Calculated properties

Crystal; System; Theory; Remark; Result
the gas-phase dissociative electron attachment e⁻ + SnOI → SnI⁻ + O; -; B2GP-PLYP-D3(BJ)//ωB97X-D3(BJ); not checked against measurements; 0 K thermochemical limit for the reaction 1.80 eV
a-Al2O3 with an OH site density of 7.2 sites/nm²; "MoO2Cl2 adsorbed on a full inhibitor layer of butyl(dimethylamino)dimethylsilane (bound by SiMe2(nBu)(NMe2) + H* → SiC6H15* + C2H7N; 2.7 per nm²), 1.11 nm² of surface per supercell"; transition-state theory on optB88-vdW//r²SCAN+rVV10; "not checked against measurements; one patch of a glass that a learned potential made; the slab has a lower form; with estimated vibrations"; log10[k_des,mol (s⁻¹)] at 250 °C 12.3
polar orthorhombic (Pca21) HfO2 with Zr on 25% of the cation sites, with the dopants filling adjacent cation planes in turn, normal to the polar phase's b axis; stress-free, Hf24Zr8O64 cell, single domain, axis 1 the long one and 3 along the polarization as counted from fluorite; GGA-PBEsol; not checked against measurements; "piezoelectric coefficient e33 -1.39 C/m2; piezoelectric coefficient e31 -1.54 C/m2; piezoelectric coefficient e32 -1.49 C/m2; piezoelectric coefficient e15 -0.23 C/m2; piezoelectric coefficient e24 0.70 C/m2"
the reaction NbI2* → NbI* + I* on Si-terminated NbSi2(10-12); -; rev-vdW-DF2; "this method puts whole depositions too far uphill; the surface itself rearranges"; reaction energy for separately adsorbed reactants and products 0.16 eV
Ta(CH3O)4 adsorbed on Si-terminated TaSi2(10-12); -; RPBE//rev-vdW-DF2; the same calculation in rev-vdW-DF2 missed its lab check; formation energy relative to Ta(s), CH4(g), H2O(g) and H2(g) 2.00 eV
the (30-31)[1-210] symmetric tilt grain boundary in AlB2-type TiB2; -; r2SCAN meta-GGA; not checked against measurements; "ideal work of separation referenced to relaxed pristine surfaces 5.85 J m⁻²; work of separation of the perfect crystal along the grain boundary planes 8.74 J m⁻²"
second intermediate in the aqueous cleavage of the Si-N bond of Si(NH2)3-NHCH3 (a cluster model of SiCN) by water (helped by H3PO4); "3 further explicit waters, etchant at 1 mol/L, associative path; at this point: adduct"; B3LYP-D4/C-PCM; -; "internuclear distance of the scissile Si–N bond to the leaving group 1.990 Å; new-bond length d(Si–O) 1.656 Å; ∠(new bond, bond to LG) 93 degrees"
free pair of neutral cesium and mercury atoms; lowest state identified, spin-unrestricted SCF; scalar-relativistic r²SCAN; -; "expectation value of S² at a separation of 0.9 Å 0.76; expectation value of S² at a separation of 1 Å 0.77; expectation value of S² at a separation of 1.1 Å 0.77; expectation value of S² at a separation of 1.2 Å 0.76; expectation value of S² at a separation of 1.3 Å 0.76; expectation value of S² at a separation of 1.4 Å 0.76"
SiH3OC(CH3)(CHC(CH3)(O))* → acac* + SiH3* on the Si-terminated NiSi2(111) surface; acac: acetylacetonate; r²SCAN+rVV10//rev-vdW-DF2; the same calculation in rev-vdW-DF2 missed its lab check; apparent activation barrier, referenced to the gas-phase reactant -0.97 eV
amorphous In-Ga-Zn-O (In:Ga:Zn = 4:2:3); "O atom (bonded to 3 In and 1 Zn; 3.49 Å from the defect) at an O vacancy (charge +2; the missing O was bonded to 1 In, 2 Ga and 1 Zn; nearest metals In at 2.2 Å, Ga at 2.2 Å, Ga at 2.4 Å, Zn at 3.1 Å and Ga at 3.2 Å)"; r2SCAN meta-GGA; "such values missed their lab check; a learned potential made the glass; the structure isn't a minimum in HSE06"; "¹⁷O quadrupolar coupling constant C_Q 2.76 MHz; electric field gradient asymmetry parameter 0.80"
a 3-layer stack of MoS2 in AbA BcB CbC stacking; sites lettered from the bottom, anions in capitals; HSE06 on r²SCAN+rVV10 geometries; not checked against measurements; calculated band-gap energy 1.6 eV
CH3CH(CH3)NC(CH3)NC(CH2)CH3 on the mixed cobalt/silicon-terminated CoSi (100) surface; -; RPBE//rev-vdW-DF2; the same calculation in rev-vdW-DF2 missed its lab check; E_f [CH4(g)/NH3(g)/H2(g) reference] 8.49 eV